Relaxed structures from a DFT study of interstitial Ru at the 90° Shockley partial in Si (Fd-3m)

They can include metastable forms and reference structures, such as a clean host or a free molecule. Learned potentials proposed many of the starting structures, and made any amorphous part.

The defect in the dipole's cell (RuSi576, charge +2, net moment 0.1 μB), relaxed in r2SCAN with forces of up to 0.25 eV/Å left:
577
Lattice="18.8602 -18.9094 0.0129 21.0645 18.9094 -0.0214 0 0 15.3992" pbc="T T T"
Si 19.639 -16.147 0.026
Si 21.831 -15.351 0.025
Si 15.073 -12.98 0.021
Si 21.732 -12.993 0.016
Si 17.295 -12.194 0.021
Si 23.918 -12.172 0.012
Si 10.55 -9.861 0.023
Si 17.262 -9.827 0.015
Si 23.885 -9.832 0.006
Si 19.488 -9.048 0.011
Si 19.519 -6.685 0.01
Si 28.303 -5.986 0.001
Si 8.261 -5.883 0.014
Si 15.068 -5.893 0.006
Si 21.747 -5.899 0.004
Si 28.31 -3.661 -0.003
Si 34.773 -3.607 0.001
Si 8.186 -3.51 0.003
Si 15.166 -3.527 0.004
Si 21.854 -3.537 0.004
Si 30.505 -2.973 0.035
Si 3.682 -2.758 0.027
Si 17.438 -2.754 0.002
Si 17.739 -0.404 0.01
Si 36.689 -0.399 -0.006
Si 1.09 0.399 0.041
Si 34.013 2.744 0.021
Si 7.34 2.787 0.004
Si 20.264 2.751 0.003
Si 13.746 2.892 0.015
Si 22.514 3.544 0.002
Si 15.955 3.603 0.004
Si 36.23 3.565 0.012
Si 29.372 5.82 0.028
Si 16.019 5.939 0.006
Si 22.623 5.905 0.003
Si 31.614 6.648 0.011
Si 18.228 6.711 0.001
Si 24.867 6.678 0.007
Si 24.897 9.047 0.005
Si 18.251 9.06 0.005
Si 13.852 9.801 0.011
Si 27.131 9.829 0.017
Si 20.458 9.852 0.001
Si 13.836 12.133 0.015
Si 20.423 12.21 0.002
Si 27.106 12.205 0.006
Si 16.014 12.959 -0.005
Si 22.633 12.996 0.001
Si 22.534 15.357 0.003
Si 18.084 16.145 0.002
Si 30.82 -0.666 0.099
Si 3.352 -0.398 0.088
Si 7.631 0.425 0.077
Si 29.348 3.414 0.061
Si 13.347 0.611 0.262
Si 11.134 0.614 1.256
Si 11.718 -3.424 1.808
Si 10.578 2.864 1.761
Si 18.423 -12.98 1.944
Si 25.02 -12.964 1.924
Si 13.902 -12.245 1.947
Si 20.632 -12.195 1.94
Si 13.894 -9.854 1.934
Si 20.596 -9.836 1.934
Si 27.177 -9.83 1.904
Si 16.133 -9.056 1.942
Si 29.398 -9.115 1.924
Si 9.432 -9.038 1.947
Si 22.805 -9.041 1.933
Si 29.362 -6.796 1.926
Si 16.165 -6.679 1.942
Si 22.833 -6.688 1.93
Si 9.435 -6.635 1.934
Si 18.412 -5.903 1.935
Si 25.049 -5.909 1.919
Si 11.686 -5.822 1.872
Si 25.144 -3.555 1.921
Si 18.517 -3.538 1.937
Si 27.363 -2.788 1.936
Si 14.054 -2.701 1.908
Si 20.768 -2.749 1.925
Si 33.509 -0.492 1.887
Si 21.052 -0.396 1.906
Si 27.708 -0.439 1.891
Si 23.327 0.388 1.854
Si 37.717 0.414 1.931
Si 23.629 2.739 1.912
Si 4.075 2.759 1.94
Si 16.969 2.755 1.933
Si 19.194 3.546 1.928
Si 25.925 3.485 1.91
Si 6.229 3.603 1.908
Si 12.713 3.726 1.919
Si 32.728 5.808 1.934
Si 19.301 5.904 1.927
Si 25.995 5.864 1.918
Si 12.735 6.034 1.927
Si 14.952 6.733 1.93
Si 21.525 6.698 1.925
Si 8.341 6.758 1.862
Si 28.27 9.028 1.939
Si 14.957 9.062 1.94
Si 21.559 9.061 1.927
Si 23.784 9.847 1.927
Si 17.154 9.851 1.927
Si 17.116 12.198 1.929
Si 23.758 12.213 1.928
Si 19.31 12.996 1.926
Si 25.982 13.008 1.93
Si 19.2 15.351 1.924
Si 21.393 16.147 1.924
Si 21.086 18.509 1.933
Si 16.324 -16.133 1.953
Si 18.53 -15.34 1.952
Si 31.595 -6.143 2.006
Si 31.555 -3.861 2.012
Si 4.834 -3.535 1.955
Si 33.762 -2.831 1.957
Si 7.059 -2.708 1.96
Ru 31.501 -1.604 1.957
Si 14.527 -0.373 2.008
Si 4.482 0.412 2.008
Si 16.744 0.4 1.957
Si 30.432 2.572 2.023
Si 32.75 3.392 1.951
Si 28.256 6.627 1.959
Si 6.792 -0.342 2.112
Si 29.955 0.234 2.438
Si 11.233 -0.343 3.463
Si 9.47 3.678 3.697
Si 26.093 -9.063 3.837
Si 26.098 -6.731 3.845
Si 12.791 -6.629 3.827
Si 28.352 -3.701 3.847
Si 21.848 -3.544 3.846
Si 24.075 -2.758 3.839
Si 10.658 -2.649 3.756
Si 24.31 -0.404 3.809
Si 26.537 0.356 3.758
Si 34.437 0.406 3.828
Si 13.686 2.78 3.825
Si 20.275 2.751 3.849
Si 22.526 3.54 3.836
Si 22.633 5.906 3.843
Si 9.449 6.002 3.765
Si 18.21 6.689 3.849
Si 24.88 6.683 3.838
Si 11.643 6.765 3.85
Si 18.241 9.043 3.849
Si 24.914 9.061 3.845
Si 27.148 12.253 3.849
Si 22.517 15.346 3.848
Si 19.647 -16.141 3.878
Si 21.838 -15.341 3.876
Si 15.076 -12.988 3.868
Si 21.734 -12.987 3.866
Si 17.298 -12.199 3.868
Si 23.929 -12.192 3.859
Si 10.547 -9.867 3.867
Si 17.264 -9.835 3.862
Si 23.891 -9.845 3.855
Si 19.489 -9.054 3.859
Si 12.775 -9.028 3.851
Si 19.52 -6.692 3.855
Si 28.314 -6.014 3.853
Si 15.051 -5.868 3.864
Si 21.743 -5.901 3.852
Si 8.323 -5.803 3.867
Si 34.796 -3.61 3.894
Si 15.125 -3.491 3.869
Si 8.31 -3.389 3.858
Si 3.657 -2.766 3.87
Si 17.417 -2.742 3.863
Si 3.336 -0.405 3.878
Si 17.721 -0.391 3.916
Si 36.678 -0.399 3.86
Si 1.106 0.408 3.861
Si 13.429 0.424 3.9
Si 19.991 0.397 3.862
Si 26.998 2.686 3.867
Si 34.018 2.745 3.863
Si 7.295 2.889 3.86
Si 15.903 3.55 3.852
Si 36.237 3.56 3.854
Si 29.365 5.805 3.904
Si 15.997 5.903 3.855
Si 31.609 6.639 3.86
Si 11.637 9.084 3.857
Si 13.86 9.798 3.877
Si 20.449 9.84 3.851
Si 27.152 9.86 3.854
Si 13.857 12.12 3.928
Si 20.414 12.2 3.851
Si 16.029 12.958 3.869
Si 22.623 12.987 3.85
Si 18.102 16.146 3.854
Si 30.461 -2.754 4.012
Si 29.341 3.395 3.951
Si 7.702 0.6 4.127
Si 29.821 -0.567 4.68
Si 9.906 0.603 5.126
Si 27.618 -0.596 5.588
Si 10.447 2.846 5.629
Si 11.708 -3.434 5.74
Si 33.438 -0.419 5.749
Si 8.358 6.747 5.713
Si 16.314 -16.144 5.806
Si 18.521 -15.348 5.806
Si 18.416 -12.987 5.797
Si 25.023 -12.945 5.797
Si 13.944 -12.195 5.792
Si 20.626 -12.204 5.793
Si 13.914 -9.821 5.775
Si 20.586 -9.846 5.787
Si 27.194 -9.828 5.757
Si 22.795 -9.058 5.778
Si 29.401 -9.064 5.789
Si 9.429 -9.045 5.792
Si 16.149 -9.042 5.785
Si 16.178 -6.674 5.779
Si 22.813 -6.711 5.778
Si 29.398 -6.74 5.794
Si 9.433 -6.644 5.788
Si 31.596 -5.978 5.829
Si 18.421 -5.902 5.779
Si 25.023 -5.943 5.77
Si 11.679 -5.83 5.765
Si 25.083 -3.608 5.771
Si 4.818 -3.55 5.786
Si 18.529 -3.542 5.776
Si 27.289 -2.893 5.757
Si 33.707 -2.783 5.798
Si 7.029 -2.709 5.775
Si 14.014 -2.696 5.816
Si 20.777 -2.749 5.771
Si 21.059 -0.397 5.778
Si 4.318 0.407 5.833
Si 16.586 0.405 5.84
Si 23.294 0.405 5.751
Si 37.766 0.412 5.772
Si 16.957 2.748 5.779
Si 4.079 2.773 5.789
Si 23.602 2.755 5.771
Si 19.19 3.539 5.77
Si 25.876 3.526 5.766
Si 32.867 3.531 5.805
Si 6.239 3.628 5.803
Si 12.66 3.578 5.753
Si 12.705 5.923 5.76
Si 19.3 5.901 5.773
Si 25.976 5.893 5.772
Si 32.786 5.9 5.785
Si 14.919 6.685 5.781
Si 21.527 6.689 5.769
Si 28.232 6.659 5.796
Si 14.944 9.025 5.798
Si 28.26 9.047 5.782
Si 21.559 9.052 5.773
Si 17.149 9.814 5.777
Si 23.784 9.835 5.771
Si 17.126 12.159 5.781
Si 23.753 12.202 5.771
Si 19.313 12.986 5.779
Si 25.974 12.995 5.772
Si 19.216 15.346 5.775
Si 21.41 16.146 5.779
Si 21.145 18.514 5.783
Si 31.575 -3.648 5.856
Si 6.527 -0.375 5.889
Si 14.265 -0.335 5.945
Si 30.642 2.695 5.885
Si 31.26 0.402 6.205
Si 9.813 -0.376 7.312
Si 10.408 -2.682 7.599
Si 24.397 -0.402 7.644
Si 26.686 0.351 7.554
Si 9.467 3.672 7.587
Si 9.442 5.995 7.639
Si 19.648 -16.145 7.732
Si 21.838 -15.346 7.728
Si 15.07 -12.989 7.722
Si 21.739 -12.987 7.718
Si 17.292 -12.198 7.722
Si 23.925 -12.161 7.713
Si 10.546 -9.857 7.721
Si 17.259 -9.831 7.715
Si 23.898 -9.818 7.706
Si 19.485 -9.05 7.711
Si 12.782 -9.047 7.701
Si 26.106 -9.038 7.681
Si 12.812 -6.662 7.677
Si 19.514 -6.687 7.709
Si 26.125 -6.697 7.693
Si 8.26 -5.882 7.712
Si 15.066 -5.893 7.706
Si 21.741 -5.9 7.703
Si 28.338 -5.928 7.711
Si 28.383 -3.582 7.714
Si 34.811 -3.625 7.693
Si 8.185 -3.51 7.702
Si 15.164 -3.526 7.703
Si 21.844 -3.539 7.703
Si 3.685 -2.76 7.729
Si 17.436 -2.755 7.7
Si 24.075 -2.751 7.691
Si 17.738 -0.404 7.708
Si 36.73 -0.405 7.693
Si 19.975 0.4 7.687
Si 34.516 0.371 7.653
Si 27.009 2.704 7.664
Si 34.017 2.71 7.729
Si 7.341 2.788 7.704
Si 20.261 2.751 7.7
Si 13.747 2.89 7.713
Si 29.323 3.445 7.73
Si 22.51 3.546 7.696
Si 15.957 3.599 7.702
Si 36.229 3.554 7.717
Si 29.357 5.84 7.715
Si 16.023 5.935 7.704
Si 22.621 5.906 7.699
Si 11.647 6.737 7.678
Si 18.231 6.709 7.7
Si 24.864 6.68 7.7
Si 31.605 6.653 7.705
Si 24.895 9.048 7.702
Si 11.644 9.059 7.683
Si 18.254 9.058 7.706
Si 13.85 9.826 7.712
Si 20.462 9.848 7.7
Si 27.129 9.832 7.708
Si 13.827 12.163 7.737
Si 20.428 12.206 7.703
Si 27.104 12.207 7.701
Si 16.023 12.946 7.691
Si 22.637 12.993 7.702
Si 22.538 15.353 7.704
Si 18.111 16.137 7.7
Si 30.599 -2.848 7.826
Si 3.363 -0.399 7.801
Si 1.108 0.402 7.764
Si 7.63 0.426 7.778
Si 13.35 0.609 7.961
Si 31.15 -0.608 8.356
Si 11.136 0.613 8.954
Si 33.333 -0.603 9.411
Si 11.719 -3.422 9.508
Si 10.579 2.863 9.459
Si 18.42 -12.984 9.644
Si 25.023 -12.961 9.623
Si 13.894 -12.249 9.643
Si 20.629 -12.197 9.639
Si 13.89 -9.856 9.633
Si 20.594 -9.839 9.633
Si 27.185 -9.824 9.601
Si 16.129 -9.059 9.641
Si 29.404 -9.101 9.617
Si 9.429 -9.032 9.644
Si 22.802 -9.043 9.631
Si 29.397 -6.783 9.618
Si 16.162 -6.682 9.641
Si 22.828 -6.691 9.627
Si 9.435 -6.63 9.633
Si 18.408 -5.905 9.635
Si 25.043 -5.91 9.616
Si 11.686 -5.82 9.571
Si 25.128 -3.558 9.616
Si 18.511 -3.539 9.637
Si 33.747 -2.896 9.636
Si 27.343 -2.787 9.636
Si 14.055 -2.7 9.608
Si 20.758 -2.749 9.623
Si 21.027 -0.394 9.616
Si 27.565 -0.426 9.556
Si 23.288 0.398 9.569
Si 37.706 0.405 9.647
Si 23.613 2.747 9.615
Si 4.08 2.759 9.642
Si 16.972 2.754 9.633
Si 32.728 3.392 9.636
Si 19.196 3.546 9.63
Si 25.904 3.502 9.61
Si 6.232 3.605 9.609
Si 12.714 3.725 9.617
Si 32.717 5.809 9.625
Si 19.303 5.904 9.628
Si 25.985 5.878 9.62
Si 12.737 6.032 9.624
Si 14.953 6.732 9.625
Si 21.526 6.697 9.627
Si 28.242 6.651 9.646
Si 8.343 6.763 9.56
Si 28.264 9.044 9.633
Si 14.958 9.061 9.631
Si 21.56 9.059 9.629
Si 17.156 9.849 9.628
Si 23.785 9.845 9.628
Si 17.118 12.196 9.631
Si 23.759 12.211 9.63
Si 19.313 12.989 9.628
Si 25.983 13.005 9.631
Si 19.21 15.343 9.627
Si 21.4 16.143 9.628
Si 21.081 18.503 9.647
Si 16.324 -16.142 9.655
Si 18.529 -15.344 9.653
Si 31.592 -6.023 9.699
Si 31.575 -3.7 9.747
Si 4.836 -3.538 9.657
Si 7.06 -2.709 9.662
Si 14.531 -0.372 9.709
Si 4.489 0.413 9.717
Si 16.748 0.399 9.659
Si 30.372 2.658 9.709
Si 6.797 -0.343 9.815
Si 29.757 0.354 9.93
Si 11.234 -0.343 11.162
Si 34.245 0.343 11.426
Si 9.472 3.677 11.395
Si 26.086 -9.075 11.532
Si 12.775 -9.024 11.549
Si 26.084 -6.747 11.539
Si 12.791 -6.626 11.526
Si 28.3 -6.048 11.535
Si 21.739 -5.904 11.549
Si 28.318 -3.74 11.537
Si 21.837 -3.546 11.543
Si 24.06 -2.757 11.533
Si 10.659 -2.649 11.456
Si 24.285 -0.401 11.517
Si 36.561 -0.415 11.521
Si 26.504 0.372 11.47
Si 33.983 2.715 11.536
Si 13.687 2.781 11.525
Si 22.525 3.543 11.545
Si 36.211 3.538 11.545
Si 22.633 5.908 11.549
Si 9.449 6.001 11.461
Si 24.878 6.687 11.546
Si 11.644 6.764 11.545
Si 11.637 9.082 11.547
Si 24.913 9.062 11.549
Si 19.645 -16.145 11.579
Si 21.835 -15.345 11.576
Si 15.061 -13.003 11.563
Si 21.731 -12.992 11.565
Si 17.286 -12.21 11.565
Si 23.925 -12.198 11.557
Si 10.546 -9.859 11.564
Si 23.885 -9.853 11.552
Si 17.258 -9.843 11.56
Si 19.483 -9.059 11.557
Si 19.516 -6.696 11.554
Si 15.052 -5.867 11.564
Si 8.324 -5.803 11.569
Si 34.807 -3.606 11.59
Si 15.125 -3.49 11.57
Si 8.312 -3.389 11.559
Si 3.658 -2.768 11.573
Si 17.417 -2.741 11.565
Si 3.334 -0.407 11.582
Si 17.72 -0.39 11.624
Si 1.101 0.404 11.568
Si 13.43 0.424 11.6
Si 19.989 0.398 11.577
Si 26.974 2.706 11.567
Si 20.275 2.752 11.554
Si 7.298 2.888 11.559
Si 29.297 3.469 11.633
Si 15.904 3.55 11.551
Si 15.998 5.904 11.552
Si 29.347 5.855 11.597
Si 31.606 6.65 11.553
Si 18.211 6.69 11.55
Si 18.24 9.044 11.551
Si 13.86 9.796 11.561
Si 20.449 9.84 11.553
Si 27.153 9.86 11.559
Si 13.845 12.116 11.582
Si 20.414 12.199 11.555
Si 27.149 12.252 11.552
Si 16.017 12.957 11.566
Si 22.623 12.985 11.553
Si 22.517 15.344 11.553
Si 18.104 16.146 11.551
Si 30.461 -2.888 11.665
Si 7.707 0.6 11.828
Si 29.859 -0.639 12.079
Si 9.909 0.604 12.826
Si 27.697 -0.625 13.201
Si 10.448 2.848 13.329
Si 11.709 -3.434 13.441
Si 27.276 -2.908 13.438
Si 37.687 0.398 13.441
Si 8.355 6.739 13.41
Si 16.296 -16.149 13.498
Si 18.508 -15.354 13.5
Si 18.408 -12.993 13.494
Si 25.019 -12.95 13.495
Si 13.945 -12.192 13.488
Si 20.619 -12.209 13.49
Si 20.582 -9.85 13.485
Si 13.915 -9.818 13.473
Si 27.187 -9.839 13.453
Si 22.79 -9.063 13.476
Si 29.395 -9.081 13.481
Si 9.43 -9.046 13.494
Si 16.15 -9.041 13.483
Si 29.384 -6.762 13.481
Si 16.179 -6.673 13.478
Si 22.808 -6.714 13.475
Si 9.434 -6.645 13.49
Si 31.596 -6.038 13.503
Si 18.423 -5.902 13.479
Si 25.019 -5.949 13.463
Si 11.68 -5.83 13.466
Si 31.567 -3.722 13.526
Si 4.82 -3.551 13.487
Si 25.069 -3.611 13.458
Si 18.531 -3.541 13.478
Si 33.676 -2.795 13.489
Si 7.03 -2.71 13.475
Si 14.015 -2.695 13.517
Si 20.78 -2.749 13.475
Si 21.071 -0.398 13.49
Si 33.386 -0.429 13.474
Si 4.322 0.406 13.53
Si 16.584 0.407 13.544
Si 23.314 0.402 13.475
Si 4.079 2.77 13.488
Si 16.956 2.75 13.481
Si 23.606 2.754 13.479
Si 30.611 2.791 13.533
Si 19.189 3.54 13.474
Si 25.88 3.527 13.482
Si 32.866 3.545 13.484
Si 6.238 3.625 13.502
Si 12.661 3.58 13.452
Si 12.704 5.925 13.458
Si 19.299 5.902 13.475
Si 25.977 5.894 13.481
Si 32.786 5.912 13.477
Si 14.919 6.685 13.477
Si 21.526 6.69 13.473
Si 28.233 6.661 13.514
Si 14.943 9.024 13.485
Si 28.261 9.048 13.491
Si 21.559 9.053 13.476
Si 17.145 9.82 13.478
Si 23.784 9.835 13.475
Si 17.117 12.167 13.48
Si 23.753 12.202 13.474
Si 19.305 12.991 13.478
Si 25.975 12.993 13.475
Si 19.205 15.352 13.482
Si 21.4 16.147 13.479
Si 21.095 18.511 13.464
Si 6.529 -0.376 13.588
Si 14.263 -0.334 13.647
Si 31.184 0.498 13.573
Si 9.814 -0.376 15.012
Si 26.821 0.318 15.249
Si 10.409 -2.682 15.299
Si 24.479 -0.413 15.337
Si 9.466 3.671 15.287
Si 9.439 5.993 15.339
Si 26.091 -9.063 15.379
Si 12.785 -9.048 15.402
Si 12.813 -6.663 15.377
Si 26.096 -6.731 15.391
Si 24.091 -2.753 15.392
Si 19.978 0.399 15.391
Si 34.47 0.408 15.366
Si 27.039 2.684 15.363
Si 11.645 6.734 15.378
Si 11.639 9.057 15.382
